Calculated properties

## aminated m-HfO2(001) surface with bridging NH2 and bridging OH coverages of 3.8 and 3.8 nm⁻², respectively, surface O atom (bonded to 2 Hf; accepting an H bond from N; 0.9 Å below the adsorbate-free surface's top heavy atom) beside reacted Sn(NMe2)4 (turned into C8H25N4Sn (with H from the slab, on Hf and N)), coverage 0.95 × 10¹⁴ cm⁻²
r²SCAN on r²SCAN+rVV10 geometries results
remark: the surface is metastable, as it has a lower form; other products may be lower
Bader atomic charge q(O) in the electronic ground state: -1.29 e
QTAIM charge of O in the presence of the core hole, including the hole's charge: -0.78 e